Ca₃TeO₆ (tricalcium tellurate) in R-3 by r2SCAN -> elastic constant C13 59.77 GPa, elastic constant C33 189.4 GPa, elastic constant C44 58.52 GPa, Poisson's ratio (Hill average) 0.272, longitudinal speed of sound in a polycrystal 6.838 km/s, transverse speed of sound in a polycrystal 3.830 km/s
SrMnAs in P4/nmm, at 4.5 GPa by HSE06 (remark: doubtful: it relaxed to a cell whose proportions differ from the given one's by over 8%) -> elastic constant C13 34.08 GPa, elastic constant C33 86.88 GPa, elastic constant C44 36.10 GPa, largest spin moment on one atom 4.245 μB, Poisson's ratio (Hill average) 0.227, longitudinal speed of sound in a polycrystal 4.637 km/s
Hg₂SiTe₄ in I-42m by PBEsol -> elastic constant C13 22.10 GPa, elastic constant C33 33.15 GPa, elastic constant C44 19.66 GPa, Poisson's ratio (Hill average) 0.289, longitudinal speed of sound in a polycrystal 2.516 km/s, transverse speed of sound in a polycrystal 1.371 km/s
Ca₂PbO₃ in P-3m1 by r2SCAN -> elastic constant C13 70.58 GPa, elastic constant C33 199.2 GPa, elastic constant C44 66.72 GPa, Poisson's ratio (Hill average) 0.255, longitudinal speed of sound in a polycrystal 5.642 km/s, transverse speed of sound in a polycrystal 3.236 km/s
Ba₄BiTe₂Br in I4/mmm by r2SCAN -> elastic constant C13 8.47 GPa, elastic constant C33 57.03 GPa, elastic constant C44 10.61 GPa, Poisson's ratio (Hill average) 0.253, longitudinal speed of sound in a polycrystal 3.066 km/s, transverse speed of sound in a polycrystal 1.764 km/s
KIrSe₂ in P-3m1 by PBEsol -> elastic constant C13 33.96 GPa, elastic constant C33 84.59 GPa, elastic constant C44 27.57 GPa, Poisson's ratio (Hill average) 0.269, longitudinal speed of sound in a polycrystal 3.911 km/s, transverse speed of sound in a polycrystal 2.200 km/s
Ca₄BiS₂Cl in I4/mmm by PBEsol -> elastic constant C13 17.38 GPa, elastic constant C33 96.23 GPa, elastic constant C44 22.28 GPa, Poisson's ratio (Hill average) 0.236, longitudinal speed of sound in a polycrystal 4.733 km/s, transverse speed of sound in a polycrystal 2.783 km/s
K₂ZnCoH₆ in P-3m1 by r2SCAN -> elastic constant C13 1.71 GPa, elastic constant C33 177.3 GPa, elastic constant C44 10.56 GPa, largest spin moment on one atom 0.747 μB, Poisson's ratio (Hill average) 0.240, longitudinal speed of sound in a polycrystal 4.563 km/s
TaRh in P4/mmm by BEEF-vdW -> elastic constant C13 171.9 GPa, elastic constant C33 373.4 GPa, elastic constant C44 111.5 GPa, Poisson's ratio (Hill average) 0.338, longitudinal speed of sound in a polycrystal 4.850 km/s, transverse speed of sound in a polycrystal 2.398 km/s
Ag4Ni4Bi in I4/mmm by PBEsol -> elastic constant C13 112.8 GPa, elastic constant C33 187.4 GPa, elastic constant C44 47.47 GPa, largest spin moment on one atom 0.043 μB, Poisson's ratio (Hill average) 0.369, longitudinal speed of sound in a polycrystal 4.127 km/s
CV2 in P-3m1 by PBEsol -> elastic constant C13 111.4 GPa, elastic constant C33 472.9 GPa, elastic constant C44 53.60 GPa, Poisson's ratio (Hill average) 0.320, longitudinal speed of sound in a polycrystal 7.845 km/s, transverse speed of sound in a polycrystal 4.040 km/s
URuAl₅ in P4/mmm by PBEsol (remark: not the ground state) -> elastic constant C13 75.34 GPa, elastic constant C33 212.5 GPa, elastic constant C44 89.41 GPa, largest spin moment on one atom 1.452 μB, Poisson's ratio (Hill average) 0.224, longitudinal speed of sound in a polycrystal 5.834 km/s
InSiO₃ in P-31m, lattice fixed to that of InGeO₃ by r2SCAN -> elastic constant C13 38.60 GPa, elastic constant C33 134.7 GPa, elastic constant C44 44.13 GPa, Poisson's ratio (Hill average) 0.243, longitudinal speed of sound in a polycrystal 6.157 km/s, transverse speed of sound in a polycrystal 3.588 km/s
HfIr in P4/mmm by r2SCAN -> elastic constant C13 187.7 GPa, elastic constant C33 348.4 GPa, elastic constant C44 73.05 GPa, Poisson's ratio (Hill average) 0.355, longitudinal speed of sound in a polycrystal 4.232 km/s, transverse speed of sound in a polycrystal 2.007 km/s
LaZrN2 in P4/mmm by PBEsol -> elastic constant C13 97.02 GPa, elastic constant C33 373.2 GPa, elastic constant C44 102.7 GPa, Poisson's ratio (Hill average) 0.256, longitudinal speed of sound in a polycrystal 6.716 km/s, transverse speed of sound in a polycrystal 3.844 km/s
ZnInPSe in R3m by r2SCAN -> elastic constant C13 37.08 GPa, elastic constant C33 123.7 GPa, elastic constant C44 26.54 GPa, Poisson's ratio (Hill average) 0.295, longitudinal speed of sound in a polycrystal 4.655 km/s, transverse speed of sound in a polycrystal 2.509 km/s